Calculated properties

MACE-MPA-0 (machine-learned potential) run on (110)-oriented Au4Ag5 surface (space group No. 139), 12.2 Å film finished: E_surf = 0.76 J/m²
r2SCAN+D3(BJ) run on ZrSnSe4 (space group No. 36), 2D form, 1 layer finished: E_vac − E_CBM = 4.10 eV
r2SCAN+rVV10+SOC run on Zr2TaSe6 (space group No. 148), 2D form, 2 layers finished: work function φ = 5.10 eV
DFT (r2SCAN) run on MnAl12 (space group Im-3), Co substituting for Al, 8.33% Co finished: unit-cell parameter a = 7.311 Å, average bond length at the dopant site (11 nearest neighbors) = 2.661 Å, volume change per atom = -4.099 %